formula	case	theory	remark	segregation energy from the sixth atomic layer to the top atomic layer (negative if favourable) [eV]	segregation energy from the sixth atomic layer to the second atomic layer (negative if favourable) [eV]	segregation energy from the sixth atomic layer to the third atomic layer (negative if favourable) [eV]	segregation energy from the sixth atomic layer to the fourth atomic layer (negative if favourable) [eV]
bare InAs(110)	neutral P atom on As's site, 1.57 nm² cell	HSE06-D3(BJ)//r²SCAN+rVV10	r2SCAN+rVV10 missed its lab check	0.16	-0.01	0.03	0.00